{"formula": "Cd₃ZnSTe₃", "sg": "R3m", "case": "under biaxial strain of -1.5% in the (112̄0) plane", "xc": "PET-OMat-S+D3(BJ) (machine-learned potential)", "remark": "without LO-TO splitting", "top zone-centre optical mode [1/cm]": 274}